[PET-OMat-S (machine-learned potential)] Ni3Nb (No. 223): frequency of the lowest Γ-point optical mode (negative values denote imaginary frequencies) = 83.94 cm^-1